Simulation summary

BaMg2Ga2N4 (Cm)
functional: r2SCAN
mean longitudinal polar phonon: 57 meV

BaErCuS3 (Cmcm)
functional: r2SCAN
mean longitudinal polar phonon: 30 meV

Pb3O2I2 (Pnma)
functional: r2SCAN+rVV10 and r2SCAN
mean longitudinal polar phonon: 24 meV

rock-salt SrS (Fm-3m)
functional: r2SCAN+rVV10 and r2SCAN
mean longitudinal polar phonon: 36 meV